First-principles data

Calculations on a substitutional iridium impurity at the carbon site in 3C-SiC with r2SCAN yield a net atomic charge of Ir from Bader analysis, defect charge state +1 of -2.27 e. With r2SCAN, we obtain for Ir on Hf's site in monoclinic HfO2 (P21/c) (remark: this charge state isn't settled) a net atomic charge of Ir from Bader analysis, defect charge state +2 of 2.27 e and a net atomic charge of Ir from Bader analysis, defect charge state +1 of 2.01 e. With r2SCAN, we obtain for a substitutional iridium impurity at the titanium site in rutile TiO2 (#136) (remark: this charge state isn't settled) a net atomic charge of Ir from Bader analysis, defect charge state +3 of 2.46 e. With r2SCAN, we obtain for a substitutional iridium impurity at the zirconium site in zircon (ZrSiO4) a net atomic charge of Ir from Bader analysis, defect charge state +2 of 2.27 e, a net atomic charge of Ir from Bader analysis, defect charge state +1 of 2.13 e, a net atomic charge of Ir from Bader analysis, defect charge state 0 of 1.89 e, a net atomic charge of Ir from Bader analysis, defect charge state -1 of 1.56 e and a net atomic charge of Ir from Bader analysis, defect charge state -3 of 0.54 e. Calculations on a substitutional iridium impurity at the tin site in tetragonal rutile SnO2 with r2SCAN yield a net atomic charge of Ir from Bader analysis, defect charge state +3 of 2.38 e, a net atomic charge of Ir from Bader analysis, defect charge state +2 of 2.26 e, a net atomic charge of Ir from Bader analysis, defect charge state +1 of 2.12 e and a net atomic charge of Ir from Bader analysis, defect charge state 0 of 1.87 e.